According to r²SCAN, AgGa2SrZn in I-4m2, no. 119 has a mean Bader basin volume V_Bader of Sr of 19.4 Å^3, a mean Bader basin volume V_Bader of Ag of 23.2 Å^3, a mean Bader basin volume V_Bader of Zn of 19.0 Å^3 and a mean Bader basin volume V_Bader of Ga of 21.8 Å^3.
At the r2SCAN+rVV10 level, LaSe3 in Cmcm, no. 63 shows a mean Bader basin volume V_Bader of La of 20.1 Å^3 and a mean Bader basin volume V_Bader of Se of 27.2 Å^3.
According to r²SCAN, Cu4HfS4 in I-42m, no. 121 has a mean Bader basin volume V_Bader of Cu of 14.1 Å^3, a mean Bader basin volume V_Bader of Hf of 12.8 Å^3 and a mean Bader basin volume V_Bader of S of 23.6 Å^3.
At the r²SCAN level, GeHoLi in P-62m, no. 189 shows a mean Bader basin volume V_Bader of Li of 3.6 Å^3, a mean Bader basin volume V_Bader of Ho of 18.6 Å^3 and a mean Bader basin volume V_Bader of Ge of 37.7 Å^3.
According to r2SCAN+rVV10, NbS2 in R-3m has a mean Bader basin volume V_Bader of Nb of 12.1 Å^3 and a mean Bader basin volume V_Bader of S of 25.9 Å^3.
At the r2SCAN+U level, MnO12Rb2U3 in R-3m, no. 166 shows a mean Bader basin volume V_Bader of Rb of 30.9 Å^3, a mean Bader basin volume V_Bader of Mn of 6.6 Å^3, a mean Bader basin volume V_Bader of U of 14.2 Å^3 and a mean Bader basin volume V_Bader of O of 16.2 Å^3.
According to r²SCAN, La2Co3Al9 in C2/c has a mean Bader basin volume V_Bader of La of 21.1 Å^3, a mean Bader basin volume V_Bader of Co of 24.4 Å^3 and a mean Bader basin volume V_Bader of Al of 13.0 Å^3.
At the r²SCAN level, Au3NiZn in Cmcm, no. 63 shows a mean Bader basin volume V_Bader of Ni of 11.2 Å^3, a mean Bader basin volume V_Bader of Au of 18.2 Å^3 and a mean Bader basin volume V_Bader of Zn of 10.5 Å^3.
According to r2SCAN+rVV10, AgRbSe3Th in Cmcm, no. 63 has a mean Bader basin volume V_Bader of Rb of 27.9 Å^3, a mean Bader basin volume V_Bader of Ag of 21.2 Å^3, a mean Bader basin volume V_Bader of Th of 21.7 Å^3 and a mean Bader basin volume V_Bader of Se of 35.3 Å^3.
According to r²SCAN, GeNi5Sc6 in Immm, no. 71 has a mean Bader basin volume V_Bader of Sc of 10.9 Å^3, a mean Bader basin volume V_Bader of Ni of 20.6 Å^3 and a mean Bader basin volume V_Bader of Ge of 24.4 Å^3.
At the r²SCAN level, Fe2IrNi9 in P4/mmm, no. 123 shows a mean Bader basin volume V_Bader of Fe of 10.2 Å^3, a mean Bader basin volume V_Bader of Ni of 10.8 Å^3 and a mean Bader basin volume V_Bader of Ir of 16.0 Å^3.
According to r2SCAN+rVV10, C13H20O3 in P-1, no. 2 has a mean Bader basin volume V_Bader of C of 7.6 Å^3, a mean Bader basin volume V_Bader of H of 6.2 Å^3 and a mean Bader basin volume V_Bader of O of 17.1 Å^3.
According to r²SCAN, Ga4In5Zn in C2/m, no. 12 has a mean Bader basin volume V_Bader of Zn of 16.4 Å^3, a mean Bader basin volume V_Bader of In of 25.3 Å^3 and a mean Bader basin volume V_Bader of Ga of 19.7 Å^3.
According to r²SCAN, BiPd9Zn2 in P4/mmm, no. 123 has a mean Bader basin volume V_Bader of Pd of 16.0 Å^3, a mean Bader basin volume V_Bader of Zn of 11.3 Å^3 and a mean Bader basin volume V_Bader of Bi of 18.2 Å^3.
At the r²SCAN level, Pd5Pt2Zn in Pbam, no. 55 shows a mean Bader basin volume V_Bader of Pd of 14.7 Å^3, a mean Bader basin volume V_Bader of Pt of 17.2 Å^3 and a mean Bader basin volume V_Bader of Zn of 10.6 Å^3.
According to r²SCAN, Al3Au2Y in C2/m, no. 12 has a mean Bader basin volume V_Bader of Y of 16.3 Å^3, a mean Bader basin volume V_Bader of Au of 34.2 Å^3 and a mean Bader basin volume V_Bader of Al of 9.6 Å^3.
According to r²SCAN, CoInS3Zr in Cmcm, no. 63 has a mean Bader basin volume V_Bader of Co of 12.3 Å^3, a mean Bader basin volume V_Bader of In of 25.8 Å^3, a mean Bader basin volume V_Bader of Zr of 12.5 Å^3 and a mean Bader basin volume V_Bader of S of 25.1 Å^3.
According to r2SCAN+rVV10, Ge2Br3F in C2/m has a mean Bader basin volume V_Bader of Ge of 19.8 Å^3, a mean Bader basin volume V_Bader of Br of 36.3 Å^3 and a mean Bader basin volume V_Bader of F of 14.9 Å^3.
According to r²SCAN, Cr4V5Zn in P4/mmm, no. 123 has a mean Bader basin volume V_Bader of V of 11.6 Å^3, a mean Bader basin volume V_Bader of Cr of 14.0 Å^3 and a mean Bader basin volume V_Bader of Zn of 15.6 Å^3.
At the r²SCAN level, Al10Ge2O19 in Cmc21, no. 36 shows a mean Bader basin volume V_Bader of Al of 3.4 Å^3, a mean Bader basin volume V_Bader of Ge of 7.3 Å^3 and a mean Bader basin volume V_Bader of O of 15.2 Å^3.
At the r2SCAN+rVV10 level, C7H7IO2 in P21, no. 4 shows a mean Bader basin volume V_Bader of C of 8.5 Å^3, a mean Bader basin volume V_Bader of H of 6.6 Å^3, a mean Bader basin volume V_Bader of O of 17.2 Å^3 and a mean Bader basin volume V_Bader of I of 42.8 Å^3.
At the r²SCAN level, Si4Sr3Zn2 in C2/m, no. 12 shows a mean Bader basin volume V_Bader of Sr of 19.7 Å^3, a mean Bader basin volume V_Bader of Zn of 20.6 Å^3 and a mean Bader basin volume V_Bader of Si of 27.5 Å^3.
According to r²SCAN, PtS2V in R-3m, no. 166 has a mean Bader basin volume V_Bader of Pt of 20.1 Å^3, a mean Bader basin volume V_Bader of V of 8.5 Å^3 and a mean Bader basin volume V_Bader of S of 17.1 Å^3.
At the r²SCAN level, Ba2GaGe in Amm2 shows a mean Bader basin volume V_Bader of Ba of 32.5 Å^3, a mean Bader basin volume V_Bader of Ga of 34.1 Å^3 and a mean Bader basin volume V_Bader of Ge of 38.0 Å^3.
At the r²SCAN level, CeGe2Ni2Sc in P-3m1, no. 164 shows a mean Bader basin volume V_Bader of Ce of 21.4 Å^3, a mean Bader basin volume V_Bader of Sc of 10.1 Å^3, a mean Bader basin volume V_Bader of Ni of 16.2 Å^3 and a mean Bader basin volume V_Bader of Ge of 20.9 Å^3.
According to r2SCAN+rVV10, LaTe2S in Cmcm has a mean Bader basin volume V_Bader of La of 21.5 Å^3, a mean Bader basin volume V_Bader of Te of 32.1 Å^3 and a mean Bader basin volume V_Bader of S of 29.0 Å^3.
At the r2SCAN+U level, perovskite manganese metatitanate shows a mean Bader basin volume V_Bader of Mn of 9.8 Å^3, a mean Bader basin volume V_Bader of Ti of 6.7 Å^3 and a mean Bader basin volume V_Bader of O of 11.8 Å^3.
According to r2SCAN+rVV10, CaPd3Sb4Sr2 in P-4m2, no. 115 has a mean Bader basin volume V_Bader of Sr of 20.3 Å^3, a mean Bader basin volume V_Bader of Ca of 13.9 Å^3, a mean Bader basin volume V_Bader of Pd of 24.6 Å^3 and a mean Bader basin volume V_Bader of Sb of 31.0 Å^3.
At the r²SCAN level, Mn2Ir5GaB2 in P4/mbm shows a mean Bader basin volume V_Bader of Mn of 10.1 Å^3, a mean Bader basin volume V_Bader of Ir of 17.1 Å^3, a mean Bader basin volume V_Bader of Ga of 9.9 Å^3 and a mean Bader basin volume V_Bader of B of 5.9 Å^3.
At the r²SCAN level, AgMn2Zr3 in P4/mmm, no. 123 shows a mean Bader basin volume V_Bader of Zr of 17.6 Å^3, a mean Bader basin volume V_Bader of Mn of 19.9 Å^3 and a mean Bader basin volume V_Bader of Ag of 23.4 Å^3.
According to r2SCAN+U+rVV10, CuZn(OH)3Cl in P21/m has a mean Bader basin volume V_Bader of Cu of 9.6 Å^3, a mean Bader basin volume V_Bader of Zn of 9.4 Å^3, a mean Bader basin volume V_Bader of O of 13.8 Å^3, a mean Bader basin volume V_Bader of H of 2.7 Å^3 and a mean Bader basin volume V_Bader of Cl of 28.9 Å^3.
According to r²SCAN, AgF6GeNa in P-31c, no. 163 has a mean Bader basin volume V_Bader of Na of 8.3 Å^3, a mean Bader basin volume V_Bader of Ag of 20.9 Å^3, a mean Bader basin volume V_Bader of Ge of 5.5 Å^3 and a mean Bader basin volume V_Bader of F of 15.1 Å^3.